First-principles data

[DFT-r2SCAN] Bi2O2Se (0 0 1) (space group C2/c), 5.7 Å film: EA = 4.0 eV
[HSE12s] TiGeO4 (1 0 0) (space group C2/m), 14.0 Å film: EA = 3.6 eV
[rVV10] HfSSe (space group Cm), freestanding sheet, 2 layers: EA = 5.2 eV
[HSE03] Sn2Se3 (0 1 0) (space group Pnma), 6.0 Å film (remark: doubtful: the cells may differ in a second way, such as a distortion that only some of them made, so their differences needn't come from the stated change): EA = 4.2 eV
[DFT-HSE06] LiCaAs, (001) slab, about 8 Å thick, with Sr for the outermost Ca: EA = 1.5 eV
[r2SCAN+D3(BJ)] RbBS3 (0 0 1) (space group P21/c), 8.4 Å film: EA = 2.3 eV
[DFT-HSE06] Sr2CuP2O8 (0 0 1) (space group C2/m), 6.3 Å film (remark: not the ground state): EA = 3.5 eV
[HISS] LiScSi2O6 pyroxene (0 0 1) (space group C2/c), 5.0 Å film: EA = 2.3 eV
[DFT-HSE06] Y3CuO6 (1 1 0) (space group P-1), 11.5 Å film: EA = 4.3 eV
[DFT-PBEsol] LiPoO2Br (0 0 1) (space group P21/m), 14.3 Å film: EA = 4.1 eV
[HSE12s] ordered Cd0.25Zn0.75S0.75Te0.25 (0 1 0) (space group Cm), 5.9 Å film: EA = 3.2 eV
[HSE06+D3(BJ)] BaV2F12 (space group P1), sheet, 2 layers: EA = 6.6 eV
[rev-vdW-DF2] GaAlSb2 (space group Pmn21), (100) surface, 8.7 Å film: EA = 4.0 eV
[DFT-HSE06] SnPt3S8, Pt_S (q = 0) defect (site 1 of 4) in a sheet, 36-atom cell (remark: doubtful): EA = 4.5 eV
[DFT-PBEsol] InSbO3 (11-20) (space group R3m), 11.9 Å film (remark: doubtful: the cells may differ in a second way, such as a distortion that only some of them made, so their differences needn't come from the stated change): EA = 4.0 eV
[DFT-r2SCAN] BeHgS2 (0 1 0) (space group Pmn21), 22.9 Å film: EA = 4.2 eV
[r2SCAN+D3(BJ)-ATM] MgBiO3 (11-20) (space group R-3), 5.6 Å film: EA = 4.9 eV
[HSE06+D3] Mg2Al2S3Te2 (space group P-3m1), sheet, 1 layer: EA = 2.6 eV
[DFT-r2SCAN] CaO3, (010) slab, about 9 Å thick, with S for the outermost O: EA = 3.9 eV
[DFT-r2SCAN] NbReS2Te2 (space group Imm2), (110) surface, 5.1 Å film: EA = 4.9 eV
[rev-vdW-DF2] MgGeN2 (space group I-42d), (110) surface, 6.6 Å film: EA = 3.8 eV
[DFT-r2SCAN] Ga6P5As (space group P31m), (10-10) surface, 5.8 Å film: EA = 4.5 eV
[DFT-PBEsol] CeCrS3 (space group Pnma), (010) surface, 3.7 Å film: EA = 4.8 eV
[HSE12s+SOC] ordered In0.5Ga1.5NAs (11-20) (space group R3m), 5.4 Å film: EA = 4.3 eV